Task: estimate the HSE06 result for the Ba_Hf-Cu_i associate in monoclinic HfO2 (#14) (charge +1, spin 1, about C1 symmetry, nucleus: O with 1 Cu at 1.93 Å and 3 Hf at 2.11 to 2.22 Å, 1.93 Å from the atom with the most spin).
Answer: principal ¹⁷O hyperfine value (smallest in size) -11.5 MHz, principal ¹⁷O hyperfine value (middle in size) -11.7 MHz, principal ¹⁷O hyperfine value (largest in size) -36.4 MHz and core-polarization part of the isotropic ¹⁷O hyperfine coupling 6.57 MHz

Q: What does HSE06 give for W_Zr in monoclinic ZrO2 (charge -1, spin 3/2, about C1 symmetry, nucleus: O with 2 Zr at 2.03 to 2.08 Å and 1 W at 2.06 Å, 2.06 Å from the atom with the most spin)?
A: The principal ¹⁷O hyperfine value (smallest in size) is -1.18 MHz, the principal ¹⁷O hyperfine value (middle in size) is -2.93 MHz, the principal ¹⁷O hyperfine value (largest in size) is 3.42 MHz and the core-polarization part of the isotropic ¹⁷O hyperfine coupling is 1.24 MHz.

Q: What does HSE06 give for a vanadium dopant on a Ti site in anatase TiO2 (charge -1, spin 1, about C2v symmetry, nucleus: O with 1 V at 1.93 Å and 2 Ti at 1.94 to 1.95 Å, 1.93 Å from the atom with the most spin)?
A: The principal ¹⁷O hyperfine value (smallest in size) is -0.78 MHz, the principal ¹⁷O hyperfine value (middle in size) is 3.54 MHz, the principal ¹⁷O hyperfine value (largest in size) is 6.34 MHz and the core-polarization part of the isotropic ¹⁷O hyperfine coupling is -1.35 MHz.

Task: estimate the HSE06 result for Al on Ge's site next to Si on Ge's site in α-quartz GeO2 (P3121) (charge 0, spin 1/2, about C1 symmetry, nucleus: O with 1 Ge at 1.82 Å and 1 Al at 1.87 Å, with the most spin) (remark: HSE06, which gave the structure, may spread the hole too far).
Answer: principal ¹⁷O hyperfine value (smallest in size) 73.7 MHz, principal ¹⁷O hyperfine value (middle in size) 76.2 MHz, principal ¹⁷O hyperfine value (largest in size) -291 MHz and core-polarization part of the isotropic ¹⁷O hyperfine coupling 103 MHz

Task: estimate the HSE06 result for the Ag_Zn-Al_Zn associate in ZnO (charge +1, spin 1/2, about C1 symmetry, nucleus: O with 3 Zn at 1.95 to 1.97 Å and 1 Ag at 2.10 Å, 2.1 Å from the atom with the most spin).
Answer: principal ¹⁷O hyperfine value (smallest in size) 2.72 MHz, principal ¹⁷O hyperfine value (middle in size) 2.85 MHz, principal ¹⁷O hyperfine value (largest in size) -70.6 MHz and core-polarization part of the isotropic ¹⁷O hyperfine coupling 21.0 MHz

Q: What does HSE06 give for N_O in zircon-type ZrSiO4 (charge +2, spin 1/2, about C1 symmetry, nucleus: O with 1 N at 1.40 Å, 1 Si at 1.78 Å and 2 Zr at 2.45 to 2.53 Å, 1.4 Å from the atom with the most spin) (remark: a lower, rearranged state exists)?
A: The principal ¹⁷O hyperfine value (smallest in size) is 0.59 MHz, the principal ¹⁷O hyperfine value (middle in size) is -3.98 MHz, the principal ¹⁷O hyperfine value (largest in size) is -47.5 MHz and the core-polarization part of the isotropic ¹⁷O hyperfine coupling is 9.24 MHz.

Task: estimate the HSE06 result for S on O's site next to interstitial H in α-quartz SiO2 (P3221) (charge 0, spin 1/2, about C1 symmetry, nucleus: O with 2 Si at 1.61 Å, 2.45 Å from the atom with the most spin) (remark: this charge is never the stable one).
Answer: principal ¹⁷O hyperfine value (smallest in size) -2.81 MHz, principal ¹⁷O hyperfine value (middle in size) -2.91 MHz, principal ¹⁷O hyperfine value (largest in size) -9.88 MHz and core-polarization part of the isotropic ¹⁷O hyperfine coupling 1.54 MHz

Task: estimate the HSE06 result for the Mg_In-Zn_In associate in cubic In2O3 (charge -1, spin 1/2, on the In site with 6 O at a mean 2.18 Å and the In site with 6 O at a mean 2.19 Å, about C1 symmetry, nucleus: O with 4 In at 2.15 to 2.25 Å, 2.71 Å from the atom with the most spin) (remark: this charge is never the stable one).
Answer: principal ¹⁷O hyperfine value (smallest in size) 0.99 MHz, principal ¹⁷O hyperfine value (middle in size) 1.37 MHz, principal ¹⁷O hyperfine value (largest in size) -26.8 MHz and core-polarization part of the isotropic ¹⁷O hyperfine coupling 7.77 MHz